We ran r²SCAN+rVV10 on GaSbO3 (space group R-3) and found that its distance to the next valence band is 1.00 eV. When chloryl fluoride (space group Cc) is calculated with r²SCAN+rVV10, the distance to the next valence band is 0.40 eV. We ran r²SCAN on Y5O4F7 (space group Aea2) and found that its distance to the next valence band is 0.00 eV. When Mg2SiTe4 (space group I-42m) is calculated with r²SCAN+rVV10, the distance to the next valence band is 0.39 eV.